PBEsol on HSE06 geometries gives the Si self-interstitial (Si_i) in β-Si3N4 (P6_3/m, #176) (charge -1, spin 1/2, about Cs symmetry, nucleus: N with 4 Si at 1.80 to 2.08 Å, 2.08 Å from the atom with the most spin) an isotropic ¹⁴N hyperfine coupling a of -1.26 MHz, an axial ¹⁴N hyperfine coupling b (A∥ = a + 2b) of 0.75 MHz, a quadrupole coupling eQVzz/h of ¹⁴N of -1.03 MHz and a net spin on the atom (in its Voronoi cell) of 0.022 electrons.

PBEsol on HSE06 geometries predicts that Al on N's site in wurtzite AlN (P63mc) (charge 0, spin 1, about C3v symmetry, nucleus: N with 4 Al at 1.86 to 1.92 Å, 3.4 Å from the atom with the most spin, mean of 3 alike) has an isotropic ¹⁴N hyperfine coupling a of 1.86 MHz, an axial ¹⁴N hyperfine coupling b (A∥ = a + 2b) of 0.57 MHz, a quadrupole coupling eQVzz/h of ¹⁴N of -0.46 MHz and a net spin on the atom (in its Voronoi cell) of 0.022 electrons.

HSE predicts that Fe in an interstitial position (Fe_i) in gallium nitride GaN (charge +2, spin 2, about Cs symmetry, nucleus: N with 1 Fe at 1.93 Å and 4 Ga at 1.99 to 2.20 Å, 1.93 Å from the atom with the most spin) has an isotropic ¹⁴N hyperfine coupling a of 4.54 MHz, an axial ¹⁴N hyperfine coupling b (A∥ = a + 2b) of 0.17 MHz, a quadrupole coupling eQVzz/h of ¹⁴N of -0.29 MHz, a field-gradient asymmetry η of 0.37, a net spin on the atom (in its Voronoi cell) of 0.177 electrons and a net s spin on the atom (in its PAW sphere) of 0.008 electrons.

PBEsol on HSE06 geometries predicts that the F-N pair (F_i–N_O) in alpha-quartz SiO2 (charge -1, spin 1/2, about C1 symmetry, nucleus: N with 2 Si at 1.69 to 1.73 Å, part of the defect and with the most spin) has an isotropic ¹⁴N hyperfine coupling a of 20.9 MHz, an axial ¹⁴N hyperfine coupling b (A∥ = a + 2b) of 37.1 MHz, a quadrupole coupling eQVzz/h of ¹⁴N of 4.71 MHz and a net spin on the atom (in its Voronoi cell) of 0.787 electrons.